The (110) surface of LiI (lithium iodide) (Fm-3m) (10.5 Å thin film) was studied in PBEsol, where its calculated min. direct gap equals 3.579 eV. Measurements on bulk LiI (rock salt, Fm-3m) find a band gap of 6.1 eV (mostly low-temperature values).

Within HSE06, the (11-20) surface of SnSi3C4 (P3m1) (8.0 Å thin film) is found to have a calculated energy gap of 1.28 eV.

Pd12ZrGe2Si3 (P-6) was studied in PBE, where its D(E) averaged from about 0.4 eV below to about 0.4 eV above EF equals 0.242 states/eV per atom.

Within PBEsol, a thin film exposing the (110) face of Mo (molybdenum) (≈9 Å thick, Mo → Fe substitution at the outermost Mo sites) is found to have a D(E) averaged from about 0.2 eV below to about 0.2 eV above EF of 1.047 states/eV per atom, a spin polarization near the Fermi level of -22.32 % and a largest single-site spin moment (m_max) of 2.606 μ_B.

A nanosheet of alpha-lead monoxide (P4/nmm) (3 monolayers) was studied in rev-vdW-DF2, where its energy of cleavage equals 0.29 J m⁻².

Within PET-OMat-S (machine-learned potential), the (110) surface of KH (potassium hydride) (Fm-3m) (11.9 Å thin film) is found to have a surface energy σ of 0.28 J m⁻².

A neutral missing tungsten atom in WZrSeTe3 (P3m1) (24-atom simulation cell) was studied in r²SCAN+rVV10, where its D(E) averaged from about 0.4 eV below to about 0.4 eV above EF equals 0.560 states/eV per atom.

galena (PbS) (Fm-3m) was studied in HSE06, where its calculated min. direct gap equals 0.764 eV. Experiment gives PbS (Fm-3m) a smallest direct gap of 0.41 eV (rocksalt, 300 K, direct).

Within PBE, InAl3O6 (R3) is found to have a bulk modulus B0 of 200 GPa.

Within PW91, the (010) surface of TaNb (Cmme) (9.4 Å thin film) (remark: doubtful: it includes the strain energy of another functional's geometry) is found to have a surface energy σ of 2.17 J m⁻².

Within PBEsol, Ge2Si3 (P-1) is found to have a unit cell dimension a of 3.911 Å, a length of lattice vector b of 5.531 Å and a unit-cell edge length c of 10.34 Å.

Within PBE, the (10-10) surface of Na2MgPb (P63/mmc) (4.5 Å film) is found to have a CBM depth below vacuum of 2.50 eV.

Within PBEsol, the (010) surface of W2GeSi3 (Amm2) (4.6 Å film) is found to have a WF of 4.65 eV.

The (110) surface of thortveitite-type cadmium pyroarsenate (16.7 Å thin film) was studied in PBE, where its CBM depth below vacuum equals 5.51 eV.

The (100) surface of MgGeO3 (magnesium metagermanate) (C2/m) (6.2 Å thin film) was studied in PBE, where its CBM depth below vacuum equals 4.32 eV.

The (10-10) surface of Fe2Si (diiron silicide) (P-3m1) (13.6 Å thin film) was studied in PBE, where its surface energy σ equals 2.14 J m⁻².

Carbon-site chlorine in wurtzite silicon carbide (site fraction 1/18) was studied in PET-OMat-S (machine-learned potential), where its substitution energy equals 5.68 eV.

Within PBE+D3(BJ), a nanosheet of aurivilliusite (Hg2OI) (layer number N = 1) (remark: doubtful: the cell's symmetry or starting geometry may have kept it from a lower structure) is found to have an energy of cleavage of 0.40 J m⁻².

A nanosheet of BN (boron nitride) (P-6m2) (layer number N = 1) was studied in LDA, where its electron effective mass m* equals 0.92 m₀.

The (11-20) surface of TaWN2 (P3m1) (9.1 Å thin film) was studied in PBEsol, where its mean nearest-neighbour distance equals 1.995 Å, its height difference between the highest and lowest nuclei in the film equals 8.046 Å and its minimum distance between any two atoms equals 1.892 Å.

Within MACE-MPA-0 (machine-learned potential), the (11-20) surface of Mg2SSe (R-3m) (3.8 Å film) is found to have a surface energy σ of 0.49 J m⁻².

The (100) surface of NbWGe2Si2 (C2/m) (12.2 Å thin film) was studied in r2SCAN, where its WF equals 4.32 eV.

Within GFN1-xTB (tight binding), HfTi3O8 (Cmmm) is found to have a calculated max. energy gap near EF of 1.478 eV and a calculated highest occupied to lowest unoccupied eigenvalue gap of 1.478 eV.

Within PBE, a sheet of SnGeSe2 (Pmc21) (1 layer) (remark: doubtful) is found to have a CBM depth below vacuum of 3.69 eV.